First-principles data

With PBEsol, we obtain for the point defect V_Ru⁰ (site 2 of 2) in Ru3CoNi2Al6 in P-3m1, trigonal (36-atom cell) a density of states within about 0.4 eV of the Fermi level of 0.298 states/eV per atom.

Calculations on the point defect Y_Th in ThGa2 in P6/mmm, hexagonal (1 in 8) with r2SCAN (remark: doubtful) yield a density of states within about 0.4 eV of the Fermi level of 0.261 states/eV per atom.

With PBE, we obtain for FeTi2O4 in Fd-3m, cubic (remark: doubtful) a density of states within about 0.4 eV of the Fermi level of 0.725 states/eV per atom, a spin polarisation near the Fermi level of -67.85 % and a largest spin moment on one atom of 3.309 μB.

With PBE, we obtain for ordered Mg0.5Cd0.5Te in P4/mmm, tetragonal a density of states within about 0.4 eV of the Fermi level of 0.196 states/eV per atom.

With r²SCAN+rVV10, we obtain for Cu3Sn in Pmmn, orthorhombic a density of states within about 0.4 eV of the Fermi level of 0.262 states/eV per atom.

With LDA+SOC, we obtain for In6PSb5 in P-3m1, trigonal a density of states within about 0.4 eV of the Fermi level of 0.531 states/eV per atom.

With PBEsol, we obtain for Zr2CS MAX phase in P63/mmc, hexagonal a density of states within about 0.4 eV of the Fermi level of 0.226 states/eV per atom.

Calculations on La substituting for Th in ThB6 in Pm-3m (1 in 4) with LAK (remark: doubtful: the k-mesh, or the interpolation on it, may be too coarse) yield a density of states within about 0.4 eV of the Fermi level of 0.218 states/eV per atom.